{"formula": "amorphous SiO2 with 4.1 OH/nm²", "case": "reaction O-H* + Ru(EtCp)2 → O-Ru(EtCp)* + EtCpH (Ru(EtCp)2 = bis(ethylcyclopentadienyl)ruthenium) at a full inhibitor layer of pivalic acid (bound by tBuCOOH + OH* → C5H9O2* + H2O; 2.8 per nm²), less one molecule per cell,, surface cell area 1.45 nm²", "xc": "r²SCAN+rVV10", "remark": "an unconfirmed saddle; one patch of a glass that a learned potential made; the slab has a lower form", "Bader charge of the reacting O atom at the transition state [e]": -1.46, "Bader charge of the reacting H atom at the transition state [e]": 0.48, "Bader charge of the reacting Ru atom at the transition state [e]": 0.79, "Bader charge of the reacting C atom at the transition state [e]": -0.20}
{"formula": "amorphous Al2O3 with 7.2 OH/nm²", "case": "reaction O-H* + MoCl5 → O-MoCl4* + HCl at a full inhibitor layer of CF3C2H4SH (bound by CF3C2H4SH + OH* → C3H4SF3* + H2O; 2.7 per nm²), less one molecule per cell,, surface cell area 1.11 nm²", "xc": "r²SCAN+rVV10", "remark": "an unconfirmed saddle; one patch of a glass that a learned potential made; the slab has a lower form", "Bader charge of the reacting O atom at the transition state [e]": -1.28, "Bader charge of the reacting H atom at the transition state [e]": 0.51, "Bader charge of the reacting Mo atom at the transition state [e]": 2.10, "Bader charge of the reacting Cl atom at the transition state [e]": -0.55}
{"formula": "amorphous HfO2 with 6.7 OH per nm²", "case": "reaction [C2H3O2]* + HfCp2Me2 → Me* + [C2H3O2]Hf(C5H5)2Me* (HfCp2Me2 = bis(cyclopentadienyl)dimethylhafnium) at a full inhibitor layer of acetic acid (bound by AcOH + OH* → C2H3O2* + H2O; 6.7 per nm²), less one molecule per cell,, 1.19 nm² cell", "xc": "r²SCAN+rVV10", "remark": "an unconfirmed saddle; one patch of a glass that a learned potential made", "Bader charge of the reacting O atom at the transition state [e]": -1.30, "Bader charge of the reacting C atom at the transition state [e]": -0.46}